According to G0W0+BSE, CaZnTeO5 (C2/c) has a n at 589 nm including e–h interaction of 1.822.